r2SCAN+rVV10 run on Ba₂CaCr₂O₆ (barium calcium chromium oxide) (I4/mmm, No. 139), neutral O-site vacancy (next to 1 Cr), cell size N_atoms = 44 (remark: doubtful: the moment doesn't fit the electron count, so bands are partly filled on this k-mesh) finished: cell spin magnetic moment = 24.22 μ_B, largest local magnetic moment (spin contribution) = 2.833 μ_B
DFT (r2SCAN) run on Zn2GeSiN4 (I-42m), C substituting for N, 1 in 16 (remark: doubtful: the k-mesh, or the interpolation on it, may be too coarse) finished: cell spin magnetic moment = 0.500 μ_B, largest local magnetic moment (spin contribution) = 0.197 μ_B
DFT (PBEsol) run on K3Ag3As2 (R-3m), Ge substituting for As, 1 in 8 finished: cell spin magnetic moment = 0.997 μ_B, largest local magnetic moment (spin contribution) = 0.188 μ_B
optB86b-vdW run on Al4N3P (Cmc21), neutral H interstitial, 48-atom cell finished: cell spin magnetic moment = 1 μ_B, largest local magnetic moment (spin contribution) = 0.180 μ_B
r2SCAN+rVV10 run on MgNiF₅ (magnesium nickel fluoride) (C2/c, No. 15), neutral interstitial O, cell size N_atoms = 28 (remark: not the ground state) finished: cell spin magnetic moment = 4 μ_B, largest local magnetic moment (spin contribution) = 0.929 μ_B
DFT (r2SCAN) run on VNbO₄ (vanadium niobium oxide) (Pmma, No. 51), substitutional Ta on the Nb site, 1-in-4 replacement finished: cell spin magnetic moment = 8 μ_B, largest local magnetic moment (spin contribution) = 1.421 μ_B
DFT (PBEsol) run on BaZrAs₂O₈ (C2/m, No. 12), substitutional Sn on the As site, 1-in-8 replacement finished: cell spin magnetic moment = 1 μ_B, largest local magnetic moment (spin contribution) = 0.570 μ_B
DFT (PBEsol) run on Mg2CdZn2Se5 (Imm2), Sb substituting for Se (next to 3 Mg and 1 Zn), 5% Sb finished: cell spin magnetic moment = 1 μ_B, largest local magnetic moment (spin contribution) = 0.258 μ_B